Simulation summary

Calculations on the precursor complex in the gas-phase ligand metathesis of ReCl₅ with SiH₂I₂ giving ReCl₄I and SiH₂ClI (on the triplet surface) with ωB97X-V yield a Hirshfeld fragment charge (first reactant) of -0.19 e and an α minus β electron population on the first reactant's atoms of 2.00.